r2SCAN+SOC gives a cubic CaPtP(110) slab (P213, no. 198) (8.7 Å thick) a work function of 2.67 eV. rev-vdW-DF2 predicts that the (0001) surface of Ta (P63/mmc) (13.7 Å film) has a work function of 3.48 eV. In experiments on Ta (Im-3m), the work function is 4.2 eV (average value). r2SCAN+rVV10 predicts that the (110) surface of Ra2YMoO6 (Fm-3m) (8.9 Å film) has a work function of 2.94 eV. DFT-HSE06 predicts that a tetragonal BaYCo4P4(101) slab (P4/mmm, no. 123) (3.5 Å thick) (remark: doubtful) has a work function of 4.13 eV. DFT-PBEsol predicts that a monoclinic PdAu2Sn6(100) slab (C2/m, no. 12) (10.1 Å thick) has a work function of 4.42 eV. rVV10 predicts that a trigonal HgBi2(10-10) slab (P-3m1, no. 164) (11.7 Å thick) has a work function of 4.35 eV. DFT-r2SCAN predicts that a (101)-cut slab of PtAl4Ge (thickness t ≈ 14 Å (ordered-cell indices), Tl substitution at the outermost Al sites) has a work function of 3.91 eV. HSE12s predicts that a rhombohedral Cu2Ni3Ge2(0001) slab (R-3m, no. 166) (12.3 Å thick) has a work function of 4.06 eV. SG4 predicts that a hexagonal TaNbInC(11-20) slab (P-6m2, no. 187) (6.3 Å thick) has a work function of 3.69 eV. DFT-PBEsol predicts that a (10-11) film of PtAg (about 9 Å thick ({20-21} on the underlying hexagonal axes), with Cu for the outermost Ag) has a work function of 4.93 eV. optB88-vdW gives a cubic TiRh3(111) slab (Pm-3m, no. 221) (13.2 Å thick) a work function of 4.62 eV. DFT-r2SCAN gives a tetragonal Au2Cu(001) slab (I4/mmm, no. 139) (21.9 Å thick) a work function of 4.94 eV. DFT-HSE06 predicts that a rhombohedral PtNi2Sn4(10-11) slab (R-3m, no. 166) (10.7 Å thick) has a work function of 4.48 eV. rVV10 predicts that the (110) surface of NbCr (Pm-3m) (4.3 Å film) has a work function of 4.61 eV. DFT (LDA) predicts that a tetragonal BaAuZn2Si(100) slab (I4mm, no. 107) (4.4 Å thick) has a work function of 2.70 eV. DFT-HSE06 predicts that a tetragonal ordered PdIn0.5Al0.5(110) slab (P4/mmm, no. 123) (17.3 Å thick) (remark: doubtful) has a work function of 4.61 eV. DFT-HSE06 gives a (100)-cut slab of HfVGa (slab thickness of about 9 Å, surface indexed in the ordered cell) a work function of 3.89 eV. r2SCAN+rVV10 gives the (100) surface of TaNi4Ga (C2/m) (4.2 Å film) a work function of 4.73 eV. HSEsol predicts that an orthorhombic NiCu(100) slab (Pnma, no. 62) (7.0 Å thick) (remark: doubtful) has a work function of 4.43 eV. DFT-r2SCAN predicts that a tetragonal NbGeAs(100) slab (P4/nmm, no. 129) (5.3 Å thick) has a work function of 4.59 eV. DFT-PBEsol gives the (110) surface of Sc2IrAl (P4/mmm) (4.7 Å film) a work function of 3.79 eV. DFT-r2SCAN gives an orthorhombic Ag2Nb3Se6Te(010) slab (Amm2, no. 38) (15.2 Å thick) a work function of 4.32 eV. r2SCAN+SOC predicts that a hexagonal ZrZn3(0001) slab (P63/mmc, no. 194) (8.6 Å thick) has a work function of 3.87 eV. DFT-PBEsol gives a hexagonal ordered Nb2CSi0.5Ge0.5(11-20) slab (P-6m2, no. 187) (4.8 Å thick) a work function of 4.13 eV.